DFT results

chd adsorbed on Si-terminated tetragonal WSi2(112) (chd: 1,3-cyclohexadiene) was studied in detailed balance with unit sticking on optB88-vdW//rev-vdW-DF2 (remark: the same calculation in rev-vdW-DF2 missed its lab check on binding energies), where its lg(k<sub>des</sub>/s⁻¹) at T = 200 °C equals -3.5, its lg(k<sub>des</sub>/s⁻¹) at T = 300 °C equals 0.3 and its lg(k<sub>des</sub>/s⁻¹) at T = 400 °C equals 2.9.
gaseous HfI4 in the saturated vapor over solid HfI4 (one-dimensional polymer, space group C2/c, primitive-cell Z = 4) was studied in r2SCAN+rVV10//rev-vdW-DF2 (remark: the same calculation in rev-vdW-DF2 missed its lab check on differences between like compounds; melting and decomposition are ignored; the crystal's vibrations may need more k-points), where its y<sub>i</sub> at T<sub>sat</sub>(1 Torr) equals 1.
Within DFT (PBEsol), H diffusing along the Rh(111)/TiN(111) CSL interface (Ti termination) (16:13 lattice match, 13.9° rotation, strains of -0.4% and -0.4% in TiN) (remark: the same calculation in r2SCAN missed its lab check; an idealized interface) is found to have an energy of substitutional H relative to the lowest-energy H configuration there of 1.36 eV and an energy of the H interstitial relative to the lowest-energy H configuration there of 0.00 eV.
the aqueous conversion of [Hf(C2H5NO2)(OH)4(H2O)] (distorted octahedral, singlet, ligand bound by 1 carboxyl O, protonated at amine N) to [Hf(C2H4NO2)(OH)3(H2O)2] (pentagonal bipyramidal, singlet, ligand bound by 1 amine N and 1 carboxyl O) (balanced by liquid water; ligand, in any protonation state: glycinate) was studied in ωB97M-V/SMD//B3LYP-D4 with no outer waters (remark: not checked against measurements), where its standard Gibbs energy change at 25 °C equals 1.4 kJ mol⁻¹.
Within LDA on r2SCAN+rVV10 geometries, a free-standing (100) film of 6 cation layers cut from brookite (Pbca) TiO2 (indexed on a 9.2 × 5.4 × 5.1 Å cell, at -2% biaxial strain, bare) (remark: not checked against measurements; these methods wrongly put other TiO2 phases below rutile) is found to have an energy relative to the bulk rutile (P42/mnm) phase without strain of 352.9 meV per cation and an energy of the equally strained crystal that it was cut from relative to the bulk rutile (P42/mnm) phase without strain of -29.6 meV per cation.
An In atom (neighbours O at 2.08, 2.09, 2.15, 2.17, 2.18 and 2.41 Å; nearest metal Zn at 2.99 Å) in a-InGaZnO<sub>4</sub> obtained at a quenching rate of 3 K ps⁻¹ (melt-quench model no. 7, without defects) was studied in r2SCAN meta-GGA (remark: not checked against measurements; a learned potential made the glass), where its initial-state In 1s core-level shift (CLS) from the mean In binding energy in the defect-free film equals -0.40 eV.
Within RPBE on r2SCAN+rVV10 geometries, a LaNiO<sub>3</sub>/t-PbZr<sub>0.5</sub>Ti<sub>0.5</sub>O<sub>3</sub> (P4mm)/LaNiO<sub>3</sub> (001) junction with NiO<sub>2</sub>-terminated electrodes at zero bias (short circuit) (17 cation planes thick, ending in PbO, ordered alloy, cubic perovskite LaNiO3 strained to fit the film, abrupt single-domain model) (remark: not checked against measurements; the electrode is strained by up to 5.1%; sensitive to spin; carriers spilled into the film in r2SCAN+rVV10, so barriers and fields reflect a pinned band edge, not the interface) is found to have an internal electric field along the film normal (positive along the polarization) of -3.5 MV/cm.
the breakup of a free P(SH) molecule into atomic phosphorus and SH⁻ on electron capture was studied in B2GP-PLYP-D3(BJ)//ωB97X-D3(BJ) (remark: not checked against measurements; a ground state's spin is unsure), where its E<sub>th</sub> (thermochemical, 0 K) equals 0.48 eV.